* Sr3Cu2Sn7 intermetallic in P2/m, V_Sr^0 (next to 4 Cu and 10 Sn), 24-atom supercell: r²SCAN density of states within about 0.4 eV of the Fermi level 0.409 states/eV per atom
* Zn2Ga3Al6 in R-3m: TASK density of states within about 0.4 eV of the Fermi level 0.300 states/eV per atom
* SrRh2Ga2 intermetallic in Cmme: HSE12 density of states within about 0.4 eV of the Fermi level 0.292 states/eV per atom
* VW2Si6 in I4/mmm: HSE12 density of states within about 0.4 eV of the Fermi level 0.187 states/eV per atom